Simulation summary

- Ti3C2 in R3m, (0001) in-plane biaxial strain of +1%: GFN1-xTB (tight binding) cell volume per atom 12 Å^3/atom
- Al3PAs2 in P3m1: DFT (PBE) vt (polycrystal) 3.626 km s⁻¹, Debye temperature derived from elastic moduli 424.1 K
- Hf2SnSiO8 in I-4m2: LAK theoretical energy band gap 4.3 eV
- cubic boron arsenide in F-43m, [110], [001] shear strain component = +3.38%: CHGNet 0.3.0 (machine-learned potential) energy relative to the unstrained structure 1.969 meV per atom, stress in shear 1.322 GPa
- VS2, sheet: DFT (PBE) near-Fermi-level density of states (DOS, window half-width ≈ 0.2 eV) 0.543 states/eV per atom, spin polarisation in the vicinity of the Fermi level -1.74 %, maximum site-projected spin moment 0.498 μB
- VSnSe4 in P2/m, -4.5% uniaxial strain along [010]: rVV10 (remark: doubtful) energy relative to the unstrained structure 10.51 meV per atom
- ScIn5N6 in R3, using the In5AlN6 cell parameters: rSCAN electron effective mass 0.15 mₑ
- Al2GaB2N5 in R3m: PET-OMat-S (machine-learned potential) Voigt–Reuss–Hill shear modulus 110.0 GPa, modulus of elasticity (Hill average) 283.5 GPa, elastic stiffness c11 335.9 GPa, elastic stiffness c12 187.2 GPa, elastic stiffness c13 97.15 GPa, elastic stiffness c33 591.8 GPa